Simulation summary

r2SCAN+rVV10 gives the Cl adatom on hydroxylated monoclinic HfO$_2$(001) with 7.6 bridging OH per nm² (0.95/nm² coverage) a shortest bond from adsorbate Cl to surface Hf of 2.60 Å and a shortest hydrogen bond (O-H···Cl, from the surface's H to the acceptor) of 2.24 Å.